First-principles data

cubic Cu (#225), (111) cleavage with In replacing Cu atoms at the fracture plane, 18.09 In atoms/nm² (1 per primitive in-plane cell), charge-neutral supercell, cleaved between atomic layers 2.06 Å apart by PBEsol on rescaled r2SCAN geometries (remark: the same calculation in r2SCAN missed its lab check) → change in the relaxed work of separation per In atom (its segregation energy from the crystal to the new surface, negative if it embrittles) -0.65 eV, relative change in the relaxed work of separation (from the pure crystal's) -57.9 %